First-principles data

Ag2AlBr6Cl2Ga (P1) by HSEsol (remark: doubtful: it includes the strain energy of another functional's geometry) -> mixing enthalpy with respect to P1 AgGaClBr3 and P1 AgAlClBr3 -0.095 meV atom⁻¹